Simulation summary

Formula & System & Theory & Remark & Barrier height from the adsorbed reactant to the transition state [eV] \\
\hline
the reaction SiCl4* → SiCl3* + Cl* on Si-terminated Mo3Si(110) precovered with 8.9 Si per nm² & 1.35 nm² cell & RPBE//rev-vdW-DF2 & the reactant is unbound in this method, so this means little & 1.44 \\
CH$_{3}$CH(CH$_{3}$)OH* → CH$_{3}$C(CH$_{3}$)OH* + H* on Rh(111) with 2.5 nm⁻² of preadsorbed N,N'-dimethylacetamidinate & 1.57 nm² cell, Me-amd: N,N'-dimethylacetamidinate & RPBE//rev-vdW-DF2 & the reactant is unbound in this method, so this means little & 1.83 \\